## bare monoclinic HfO2(-111), surface O atom (bonded to 2 Hf, and to Si of the adsorbate; level with the adsorbate-free surface's top heavy atom) beside intact adsorbed trisilylamine, coverage 0.76 per nm²
PBEsol ΔSCF on r2SCAN+rVV10 geometries results
remark: its lab check passed, but had no case like this; at best metastable, as a reacted form is lower
binding energy E$_b$ of the oxygen 1s level with respect to the vacuum level of the surface without adsorbates (calibrated to one measured line): 536.02 eV
O 1s binding energy shift relative to the substrate peak: 0.37 eV